First-principles data

Task: estimate the r2SCAN result for Ta3SiC2 (P6_3/mmc, no. 194).
Answer: shear modulus 104 GPa and Young's modulus 276 GPa

Q: What does r2SCAN give for Cd2B2O5 (P-1)?
A: The shear modulus is 33 GPa and the Young's modulus is 90 GPa.